Simulation summary

r2SCAN predicts that an O atom (bonded to 4 Zn; 2.17 Å from the defect) at interstitial H (charge -1; as a hydroxyl; nearest metals Zn at 2.3 Å, In at 2.4 Å, Zn at 2.4 Å, Zn at 2.5 Å and Zn at 2.8 Å) in amorphous InGaZnO4 (remark: such values missed their lab check; a learned potential made the glass; it may ionize in a larger cell; metals trap two of the electrons, and in HSE06 such forms are almost never as stable as charge +1; includes a lasting rearrangement of the glass) has a ¹⁷O C_Q of 1.76 MHz and a quadrupolar asymmetry of 0.68.
one-shot HSE06 on r²SCAN+rVV10 orbitals and geometries predicts that an isolated slab with 8 metal-atom layers built from bulk P42/nmc Hf0.5Zr0.5O2 in the (112) orientation (indexing cell: 3.6 × 3.6 × 5.2 Å, cation order: alternating Hf/Zr planes, adsorbates: none) (remark: not checked against measurements) has a parent bulk phase energy with the monoclinic (P21/c) bulk set to zero of 125.9 meV per cation.
HSE06-D3(BJ)//r²SCAN+rVV10 with a CCSD(T) cluster correction predicts that the etch step (*Si)3Si• + CHF3(g) → (*Si)3SiF + CHF2(g) (the dangling bond taking F from CHF3) on slab of Si(111) whose top-layer atoms are each capped with one H (1.15 nm² slab model) (remark: this method missed its lab check on barriers; semilocal DFT tends to lower or remove radicals' barriers) has an activation energy Ea with respect to the adsorbed reactant state of 1.69 eV, a ΔETS vs. isolated reactants of 1.56 eV, a reverse barrier height measured from the adsorbed product state of 1.98 eV and a maximum energy increase from any state to any later state along the reaction path, counting desorption of 1.69 eV.
PBE0-D4//rev-vdW-DF2 gives Ti(C5H5)Cl3 as a crystalline solid (P21/m molecular crystal with 2 formula units in the primitive unit cell) (remark: the same calculation in rev-vdW-DF2 missed its lab check on differences between like compounds; melting and decomposition are ignored; this method overstates metal-organics' vapor pressures, on average over tenfold; a very soft mode may overstate the entropy and pressure) a log10 VP (Pa, 25 °C) of 0.6, a log10 VP (Pa, 50 °C) of 1.7, a log10 VP (Pa, 100 °C) of 3.3, a log10 VP (Pa, 150 °C) of 4.6 and a temperature at which the vapour pressure of the solid reaches 1 Torr of 335 K.
r²SCAN-D4//ωB97X-D3(BJ) gives the gas-phase ion-pair dissociation e⁻ + HfHF2 → HfHF⁺ + F⁻ + e⁻ (remark: not checked against measurements) a 0 K thermochemical threshold energy of 11.00 eV.
PBE0-D3(BJ) gives the gas-phase reaction CuCl → Cu + Cl a Cu-Cl bond length to the leaving ligand in the reactant of 2.050 Å, a total Wiberg-Mayer bond order to the leaving ligand of 0.71, a k_rel (relaxed force constant) of the bond undergoing dissociation of 229 N/m, a Bader fragment charge of the leaving ligand before dissociation of -0.56 e and an unrelaxed electronic dissociation energy of 360 kJ/mol.
LAK on r²SCAN geometries gives an In atom (bonded to 5 O at 2.05 to 2.31 Å) (the lower in coupling of 2 such) in non-crystalline In–Ga–Zn oxide with [In]:[Ga]:[Zn] = 3:1:1 (pristine, quenched model 2) (remark: such values missed their lab check, which had only other elements; a learned potential made the glass) a QCC C_Q for In-115 of -252 MHz.
LDA on r²SCAN+rVV10 geometries gives a free-standing TiO2(110) thin film (rutile, P42/mnm, 4 cation layers) (clean surface) (remark: not checked against measurements) a surface energy (mean of both faces) of 0.77 J/m^2 and an absolute vacuum-level difference between the two surfaces of 0.00 eV.
HSE06+rVV10 on r²SCAN+rVV10 geometries gives one Li atom on free-standing monolayer 1H-MoS2 with one S vacancy in the top face, under 2% biaxial tensile strain (remark: the same calculation in r2SCAN+rVV10 missed its lab check) a binding energy at the global-minimum site with respect to the free atom, positive if bound of 3.03 eV, a penetration transition-state energy vs. free atom of 0.85 eV, a lowest-energy-site energy with respect to an adatom on the pristine monolayer of -0.74 eV and an energy relative to an adatom on the pristine sheet at the transition state for passing through of 3.14 eV.
PBE0-D3(BJ) predicts that gaseous TaCl4Br has a molecular dipole moment of 0.24 D, an orbital energy of the HOMO of -8.76 eV, a calculated HOMO-LUMO energy gap of 5.08 eV, a zero-point vibrational correction of 16.0 kJ/mol, a S° at T = 298 K of 418 J/(mol K) and a harmonic vibrational frequency of the most intense IR band of 370 cm⁻¹.
PBEsol predicts that Pt_2/4H-SiC(0001) with each topmost Si atom capped by one H (lowest-energy isomer located, incl. any surface reaction) (remark: the same calculation in r2SCAN+rVV10 missed its lab check; it reacts with the surface, and a lower structure may well be missing) has an average adatom–adatom binding energy per atom of the cluster, isolated-adatom reference (positive = attractive) of 0.38 eV and a per-atom energy with the bulk metal as zero of 1.27 eV.
CCSD(T)//ωB97X-D3(BJ) predicts that the gas-phase dissociative ionization e⁻ + CuI2 → CuI + I⁺ + 2 e⁻ (remark: not checked against measurements) has a 0 K thermochemical threshold energy of 11.75 eV.